At the DFT (r2SCAN) level, an In atom (bonded to 5 O; to 6 O without the defect; 2.13 Å from the defect) at an O vacancy (charge 0; the missing O was bonded to 1 In and 2 Ga; nearest metals Ga at 1.6 Å, Ga at 1.6 Å, In at 2.1 Å, Zn at 3.2 Å and In at 3.2 Å) in In-Ga-Zn oxide (amorphous, 2:1:1 metal atomic ratio) (remark: not checked against measurements; a learned potential made the glass; with the core hole its sign may differ) shows an initial-state In 1s core-level binding energy shift relative to the In average in the defect-free film of 0.56 eV and a defect-induced initial-state shift in the In 1s binding energy of the same atom of 0.51 eV.
According to hybrid DFT (HSE06), oxygen vacancy in amorphous In–Ga–Zn–O (In:Ga:Zn = 4:1:1) (sample-averaged, Fermi level at the conduction band minimum (n-type limit), ½O$_2$ reference) (remark: a learned potential made the glass; not checked against measurements) has an E$_f$ + E$_m$ (lowest formation energy, long-range migration barrier), q = +2 of 2.88 eV.